Computed values

GGA-PBEsol predicts that hcp Ni (space group P63/mmc) has a total magnetic moment per atom of 0.65 μB per atom. As measured, Ni (Fm-3m) has a saturation moment per atom of 0.616 μB (extrapolated to 0 K).